{"formula": "In7P3As4", "sg": "R3, rhombohedral", "case": "silicon on the phosphorus site (Si(P)), 1 out of 6", "xc": "vdW-DF-cx", "computed HOMO-LUMO energy gap ΔEHL [eV]": 0.000}
{"formula": "Pb2Bi2S3Po2", "sg": "P-3m1, trigonal", "case": "neutral vacant sulfur site (Va(S)) (next to 3 Bi and 3 Pb), calculated in a cell of 36 atoms", "xc": "DSH", "computed HOMO-LUMO energy gap ΔEHL [eV]": 0.254}
{"formula": "Ga6AlAs7", "sg": "I-4m2", "case": "Hg substituting for Ga (site 3 of 3), 16.7% Hg", "xc": "DFT-PBEsol", "computed HOMO-LUMO energy gap ΔEHL [eV]": 0.000}
{"formula": "WMoS2Te2", "sg": "P-3m1, trigonal", "xc": "HSE12", "computed HOMO-LUMO energy gap ΔEHL [eV]": 0.192}
{"formula": "BaSrSe2O8", "sg": "R-3, rhombohedral", "case": "nitrogen on the oxygen site (N(O)) (3-fold site), 1 out of 32", "xc": "r2SCAN+D3(BJ)-ATM", "computed HOMO-LUMO energy gap ΔEHL [eV]": 1.807}
{"formula": "double perovskite strontium aluminum niobate", "case": "tantalum on the strontium site (Ta(Sr)), 1 out of 8", "xc": "PBE0", "computed HOMO-LUMO energy gap ΔEHL [eV]": 2.521, "net spin magnetic moment per cell [μ_B]": 1, "largest local spin magnetic moment μ_spin [μ_B]": 0.660}
{"formula": "In4Se3S", "sg": "Imm2", "case": "neutral In interstitial, 32-atom cell", "xc": "HSE06+D3(BJ)", "computed HOMO-LUMO energy gap ΔEHL [eV]": 0.000}
{"formula": "CsSiTe3", "sg": "Cc", "case": "I substituting for Te (site 2 of 6), 1 in 24", "xc": "DFT-PBEsol", "computed HOMO-LUMO energy gap ΔEHL [eV]": 0.082}
{"formula": "Co8Ge3Si5", "sg": "R3, rhombohedral", "case": "nickel on the cobalt site (Ni(Co)) (site 3 of 4), 1 out of 16", "xc": "DFT-r2SCAN", "computed HOMO-LUMO energy gap ΔEHL [eV]": 0.000}
{"formula": "Cd3HgS2Te2", "sg": "Amm2", "case": "Ag substituting for Cd (site 1 of 2), 1 in 12", "xc": "DFT-PBEsol", "computed HOMO-LUMO energy gap ΔEHL [eV]": 0.000}
{"formula": "CdSn5Te6", "sg": "C2/m", "xc": "AM05", "computed HOMO-LUMO energy gap ΔEHL [eV]": 0.000}
{"formula": "RaB2PbO6", "sg": "R-3, rhombohedral", "case": "neutral fluorine at an interstitial site (F(i)), calculated in a cell of 30 atoms", "xc": "DD-r2SCANH", "computed HOMO-LUMO energy gap ΔEHL [eV]": 1.541, "net spin magnetic moment per cell [μ_B]": 1, "largest local spin magnetic moment μ_spin [μ_B]": 0.313}
{"formula": "LaAsS", "sg": "Pnma", "case": "P substituting for S, 1 in 8", "xc": "r2SCAN+D3(BJ)-ATM", "computed HOMO-LUMO energy gap ΔEHL [eV]": 0.000}
{"formula": "InGaAs2", "sg": "I-42m", "case": "neutral As vacancy (next to 1 Ga and 3 In), 32-atom cell", "xc": "DFT-r2SCAN", "computed HOMO-LUMO energy gap ΔEHL [eV]": 0.000}
{"formula": "Rb2LaNb2O7Cl", "sg": "P4/mmm", "case": "N substituting for O (6-fold site), 7.14% N", "xc": "DFT-r2SCAN", "remark": "doubtful: the cell's symmetry or starting geometry may have kept it from a lower structure", "computed HOMO-LUMO energy gap ΔEHL [eV]": 0.000}
{"formula": "In5AsSb4", "sg": "Cm", "case": "neutral In vacancy (site 2 of 5), 30-atom cell", "xc": "DFT-PBEsol", "computed HOMO-LUMO energy gap ΔEHL [eV]": 0.000}
{"formula": "Ta3S5", "sg": "P1", "xc": "HISS", "computed HOMO-LUMO energy gap ΔEHL [eV]": 0.132}
{"formula": "ZrPdSi", "sg": "Pnma", "case": "Zn substituting for Si, 25% Zn", "xc": "DFT-PBEsol", "computed HOMO-LUMO energy gap ΔEHL [eV]": 0.000}
{"formula": "Sn5Ge4Si7", "sg": "Pm", "case": "Al substituting for Ge (site 2 of 4), 12.5% Al", "xc": "N12", "computed HOMO-LUMO energy gap ΔEHL [eV]": 0.000}
{"formula": "Ga3Al3As4Sb2", "sg": "P3m1, trigonal", "case": "silicon on the aluminum site (Si(Al)) (site 3 of 3), 1 out of 12", "xc": "SG4", "computed HOMO-LUMO energy gap ΔEHL [eV]": 0.000}
{"formula": "La5AlSe8", "sg": "I-4", "xc": "DFT-HSE06", "computed HOMO-LUMO energy gap ΔEHL [eV]": 0.875}
{"formula": "In3Ga5P2As6", "sg": "Cm, monoclinic", "case": "bismuth on the arsenic site (Bi(As)) (site 2 of 6), 1 out of 18", "xc": "DFT-PBEsol", "computed HOMO-LUMO energy gap ΔEHL [eV]": 0.000}
{"formula": "InGa5As3Sb3", "sg": "Cm", "case": "Hg substituting for Ga (site 4 of 5), 10% Hg", "xc": "DFT-r2SCAN", "computed HOMO-LUMO energy gap ΔEHL [eV]": 0.000}
{"formula": "Cu2CdSnSeTe3", "sg": "Cm", "case": "Hg substituting for Cu, 1 in 8", "xc": "DFT (LDA)", "computed HOMO-LUMO energy gap ΔEHL [eV]": 0.000}
{"formula": "Al7P3As4", "sg": "R3m, rhombohedral", "case": "neutral vacant phosphorus site (Va(P)) (site 1 of 3), calculated in a cell of 56 atoms", "xc": "DFT-HSE06", "computed HOMO-LUMO energy gap ΔEHL [eV]": 0.000}
{"formula": "SiO2 (silicon(IV) oxide)", "sg": "C2/c, monoclinic", "case": "vanadium on the silicon site (site 1 of 2), x_V = 4.17%", "xc": "DFT-r2SCAN", "computed HOMO-LUMO energy gap ΔEHL [eV]": 0.776}
{"formula": "pilsenite (Bi4Te3)", "case": "antimony on the bismuth site (Sb(Bi)) (6-fold site), x_Sb = 25%", "xc": "DFT-HSE06", "remark": "doubtful: the k-points may have missed a band edge, or a crossing of bands", "computed HOMO-LUMO energy gap ΔEHL [eV]": 0.068}
{"formula": "Mg2SiO4 (dimagnesium silicate)", "sg": "Cmc21, orthorhombic", "case": "cobalt on the magnesium site (Co(Mg)) (6-fold site), x_Co = 8.33%", "xc": "SOGGA11", "computed HOMO-LUMO energy gap ΔEHL [eV]": 0.260}
{"formula": "Cu3Nb2O8", "sg": "P-1", "case": "Lu substituting for Nb, 1 in 4", "xc": "DFT-HSE06", "remark": "not the ground state", "computed HOMO-LUMO energy gap ΔEHL [eV]": 1.911, "net spin magnetic moment per cell [μ_B]": 4, "largest local spin magnetic moment μ_spin [μ_B]": 0.760}
{"formula": "In3Al4As5Sb2", "sg": "Cm, monoclinic", "case": "neutral antimony on the arsenic site (Sb(As)) (site 4 of 5), calculated in a cell of 42 atoms", "xc": "DFT (LDA)", "computed HOMO-LUMO energy gap ΔEHL [eV]": 0.098}
{"formula": "Y6IrO12", "sg": "R-3", "case": "Dy substituting for Y, 1 in 12", "xc": "DFT-PBEsol", "computed HOMO-LUMO energy gap ΔEHL [eV]": 0.028}
{"formula": "Sn5Ge7Si4", "sg": "P3m1, trigonal", "case": "antimony on the tin site (Sb(Sn)) (next to 3 Si and 1 Sn), 1 out of 15", "xc": "DFT (LDA)", "computed HOMO-LUMO energy gap ΔEHL [eV]": 0.000}